{"compound": "a-HfO₂ surface, OH coverage 6.7 nm⁻²", "system": "reaction O-H* + HfCl4 → O-HfCl3* + HCl (first ligand exchange), A = 1.19 nm² per surface cell", "method": "r2SCAN+rVV10", "remark": "one patch of a glass that a learned potential made", "interatomic distance of the newly created Hf-O bond in the reaction product [Å]": 2.12}